Computed values

Within r2SCAN on PBEsol geometries, randomly distributed O_N substitutional defects in cubic HfN (Fm-3m, #225) (c = 2.9/100 per lattice site, or 6% relative to N sites only) is found to have an approximate Hf share of the projected DOS at the Fermi level of 83 %, an approximate N share of the projected DOS at the Fermi level of 16 % and an approximate O share of the projected DOS at the Fermi level of 1 %.

the second transition state in the aqueous cleavage of the Ge-Ge bond of GeH2(GeH3)-GeH3 (a cluster model of germanium) by H3PO4 (3 further explicit waters, etchant at 1 mol/L, direct path with no adduct; at this point: H transfer) was studied in ωB97M-V/SMD//B3LYP-D4, where its IAO charge on the central Ge atom equals 0.69 e and its leaving Ge atom charge (IAO) equals -0.18 e.

An O atom (neighbours Ga at 1.87 Å (which has 4 O), Ga at 1.91 Å (4 O), Ga at 1.91 Å (4 O)) in amorphous In-Ga-Zn oxide (In:Ga:Zn = 1:3:6) (defect-free, quenched sample 3, 1 eV broadening, energy scale calibrated to ZnO's measured peak) was studied in LAK with a full core hole on r2SCAN geometries (remark: such values missed their lab check; a learned potential made the glass), where its oxygen K-edge photoabsorption onset (defined by σ reaching 0.25 Mb) equals 533.16 eV, its E_centroid (O K-edge XAS, 528–548 eV) equals 538.73 eV, its 1st peak energy in O K-XANES (of 3 peaks) equals 534.7 eV, its O K-edge XAS peak position (peak 2 of 3) equals 537.8 eV and its O K-edge XANES peak position (peak 3 of 3) equals 546.9 eV.

MeOH adsorbed on hydroxylated bixbyite Y2O3(111), with 3.1 bridging OH per nm² (coverage 0.52 per nm², intact) was studied in HSE06-D3//r2SCAN+rVV10 (remark: not checked against measurements; a bond of the surface opens), where its electronic adsorption energy ΔE_ads, exothermic negative equals -1.18 eV.

one Cl atom replacing one O atom in amorphous In-Ga-Zn oxide (In:Ga:Zn atomic ratio 1:1:2) (charge +1, as a chloride ion, with Cl bonded to Zn at 2.35 Å, Zn at 2.54 Å, In at 2.96 Å) was studied in r²SCAN (remark: a learned potential made the glass), where its maximum harmonic wavenumber ν̃_max of the defect atoms, host held fixed equals 222 1/cm and its Bader charge on that Cl atom equals -0.67 e.

Gd-substituted polar orthorhombic HfO2 with Gd on 12.5% of cation sites and 3.12% of the O sites vacant to compensate it ((001) thin film under -2% epitaxial strain, equal biaxial, one Hf28Gd4O62 SQS supercell, single-domain, Cartesian 1 along the longest lattice vector of the polar cell, 3 along +P with fluorite as the zero of polarization) was studied in r2SCAN+rVV10 (remark: not checked against measurements; functionals disagree widely), where its substrate-clamped piezoelectric constant d33,f in the out-of-plane direction equals -1.18 pm/V.

Re on W's site in 2H-WS2 (P63/mmc) was studied in DD-RSH-CAM, where its 0–0 transition energy for hole capture starting from charge state 0 equals 1.06 eV, its dFC (hole capture, initial charge state 0) equals 0.25 eV, its mean energy of the phonons coupled to hole capture by a centre of charge 0 equals 21 meV, its S (Huang–Rhys, lower bound) for h⁺ capture at q = 0 equals 11.9, its classical NMP hole-capture barrier (initial charge state 0) equals 0.67 eV and its photoluminescence peak energy for radiative recombination of a valence-band hole with the defect in charge state 0 equals 0.81 eV.

Within LAK on r2SCAN geometries, a Ga atom (bonded to 4 O; 2.92 Å from the defect) at an O vacancy (charge +2; the missing O was bonded to 2 In and 1 Ga; nearest metals In at 2.3 Å, Ga at 2.9 Å, In at 3.0 Å, Ga at 3.7 Å and Ga at 3.8 Å) in glassy InGaZnO4 (remark: such values missed their lab check; a learned potential made the glass) is found to have a C_Q (e²qQ/h) of ⁷¹Ga of 19.1 MHz.

scission of surface-bound CHCCH into surface-bound CHC and CH on Cu(111) was studied in rev-vdW-DF2, where its C–C distance at the transition state (breaking bond) equals 2.10 Å, its TS imaginary mode frequency with a frozen slab (absolute value) equals 352 1/cm, its net atomic Bader charges summed over the adsorbate in the transition state equals -0.93 e and its E_ZPE(TS) − E_ZPE(IS) equals -0.08 eV.

the gas-phase formation of Ta(C2H5)Br4 and Zn(C2H5)Br from TaBr5 and Zn(C2H5)2 via ligand exchange was studied in PW6B95-D3(BJ)//ωB97X-D3(BJ) (remark: not checked against measurements), where its enthalpy change of the reaction at 298 K equals -55.8 kJ mol⁻¹.

Within rev-vdW-DF2, Al(CH3)3Cl(a) → Al(CH3)2Cl(a) + CH3(a), CoAl(110), Al/Co termination (remark: this method missed its lab check; no saddle, as the path falls straight to the products; further bonds break past the saddle) is found to have an Ea along the proposed path (from the adsorbed reactant) of 0.28 eV.

Within r2SCAN+rVV10, GaN:Zn,Si (12.5 and 12.5 cat%, respectively), layered hexagonal structure with the layers fixed flat (σ = 0, single SQS configuration, Ga36Zn6Si6N48) (remark: not checked against measurements) is found to have a unit-cell parameter a of 3.286 Å and a unit-cell parameter c of 4.634 Å.

hexagonal WC was studied in PBEsol + Boltzmann transport (remark: the same calculation in r2SCAN missed its lab check), where its phonon-limited electrical resistivity along a at 295 K equals 10.7 μΩ·cm, its electrical resistivity due to phonon scattering at 295 K, current along c equals 10.9 μΩ·cm and its ρph,avg at 295 K (average over directions) equals 10.8 μΩ·cm.

The removal of one surface atom as AlI3(g) on Al(111) + 7.3 I/nm² (adsorbed on the bare surface) (periodic surface cell, 0.83 nm² in area) was studied in RPBE//r2SCAN+rVV10 (remark: not checked against measurements; a rebuilt layer, which a real surface needn't reach; an upper bound), where its E_removal (easiest site found, any ligands from the surface) equals 0.21 eV.

the aqueous conversion of [Zr(OH)5(H2O)]⁻ (distorted octahedral, singlet) to [Zr(OH)5]⁻ (trigonal bipyramidal, singlet) (balanced with H2O(l)) was studied in LC-ωPBE-D3(BJ)/SMD//B3LYP-D4 with no outer waters (remark: not checked against measurements), where its standard Gibbs free energy change at 25 °C equals -2.6 kJ mol⁻¹.

Within ωB97M-V//ωB97X-D3(BJ), the gas-phase dissociation GaMe(OH2)⁺ → GaMe + H2O⁺ (remark: not checked against measurements) is found to have a 0 K dissociation energy of 5.70 eV.